Simulation summary

compound	space group	system	method	remark	result
wurtzite BeO	P6_3mc	B_Be-Li_Be pair, most stable configuration of each charge state	HSEsol	not checked against measurements	transition level above valence band (+1/0) 0.26 eV; pressure coefficient of the transition level's height above the valence band (+1/0) -6 meV/GPa; pressure coefficient of the transition level's depth below the conduction band (+1/0) 56 meV/GPa
4H-SiC	-	Al_Si-V_C pair, at the hexagonal Si site and the quasi-cubic C site, total magnetic moment 0 μB (charge -1) and 1 μB (charge -2), metastable state of charge -1	HSE	the spin is unsure	transition level above valence band (-1/-2) 3.04 eV; transition level below conduction band (-1/-2) 0.10 eV
rhombohedral BaTiO3	-	point defect Bi_Ba	r2SCAN with HSE06 band edges + a polaron self-interaction correction	spin-orbit coupling matters here, and is left out; the host's gap is unsure	transition level above valence band (+1/0) 3.48 eV; transition level below conduction band (+1/0) 0.48 eV
Mg3CdTe4	P-43m	point defect Sb_Mg, atomically ordered alloy	r2SCAN+rVV10 with HSE06 band edges	spin-orbit coupling matters here, and is left out; the host's gap may be too narrow	transition level above valence band (+1/0) 1.72 eV; transition level below conduction band (+1/0) 1.03 eV; transition level above valence band (0/-1) 2.28 eV; transition level below conduction band (0/-1) 0.48 eV